Calculations on Ti(C6H6)(NH2)* dissociation into Ti(C6H6)* and NH2* on the N/Ti-terminated TiN(100) surface with rev-vdW-DF2 yield a TS Ti···N distance (bond cleavage) of 3.37 Å, a modulus of the imaginary harmonic frequency of the transition structure on a rigid slab of 85 cm^-1, a transition-state net Bader charge of the adsorbate of -0.23 e and a zero-point energy contribution to the forward activation barrier of -0.02 eV.